## KNb3O8 (Cmcm), interstitial H
DD-RSH-CAM results
remark: further charges may be stable
ε(+/0) − E$_v$: 4.90 eV
donor ionization energy (+/0): 0.79 eV